{"formula": "rhombohedral P1 S3 Te4 Y8", "sg": "R-3m, No. 166", "xc": "r²SCAN+rVV10", "mean interband ε″ (800–2500 nm)": 25}
{"formula": "Pd8ZnIn2", "sg": "C2/m", "xc": "r2SCAN", "mean interband ε″ (800–2500 nm)": 35}
{"formula": "Ca2Pd6SiB", "sg": "R-3m", "xc": "r2SCAN", "mean interband ε″ (800–2500 nm)": 31}
{"formula": "tetragonal Ag1 In3 Pt4 Sr2", "sg": "P-4m2, No. 115", "xc": "r2SCAN", "mean interband ε″ (800–2500 nm)": 41}
{"formula": "triclinic Al1 Au6 Mg2 Zn1", "sg": "P-1, No. 2", "xc": "r2SCAN", "mean interband ε″ (800–2500 nm)": 47}
{"formula": "tetragonal Au1 Sn1 V2", "sg": "I4/mmm, No. 139", "xc": "r2SCAN", "mean interband ε″ (800–2500 nm)": 19}
{"formula": "rhombohedral Os2 Ti5", "sg": "R-3m, No. 166", "xc": "r2SCAN", "mean interband ε″ (800–2500 nm)": 26}
{"formula": "tetragonal Mo1 N1 Zr1", "sg": "P4/nmm, No. 129", "xc": "r2SCAN", "mean interband ε″ (800–2500 nm)": 17}
{"formula": "hexagonal Ni1 Sc6 Si2", "sg": "P-62m, No. 189", "xc": "r2SCAN", "mean interband ε″ (800–2500 nm)": 29}
{"formula": "orthorhombic Al1 Ru4 Zr3", "sg": "Pmmm, No. 47", "xc": "r2SCAN", "mean interband ε″ (800–2500 nm)": 21}
{"formula": "orthorhombic In3 Sc2 Zn1", "sg": "Fmmm, No. 69", "xc": "r2SCAN", "mean interband ε″ (800–2500 nm)": 29}
{"formula": "monoclinic As1 Ir1 Zr2", "sg": "P21/m, No. 11", "xc": "r2SCAN", "mean interband ε″ (800–2500 nm)": 25}